First-principles data

GGA-PBEsol gives cubic MnZrF6 (Fm-3m) (-0.5% biaxial strain in the (001) plane) a largest single-site spin moment (m$_{max}$) of 4.346 μB, a strain energy of 0.515 meV atom⁻¹ and a mean biaxial stress (tension positive) of -0.969 GPa. TASK gives OsHBr$_6$ (C2/m) a largest single-site spin moment (m$_{max}$) of 1.955 μB.